{"formula": "Ba4CuZn", "sg": "P4/mmm", "case": "(110) surface, 11.3 Å film", "xc": "DFT (r2SCAN)", "work function [eV]": 2.36}
{"formula": "Ni₅Ge", "sg": "C2/m", "case": "(100) slab, 11.0 Å film", "xc": "HISS", "remark": "doubtful: it includes the strain energy of another functional's geometry", "γ_surf [J/m²]": 1.24}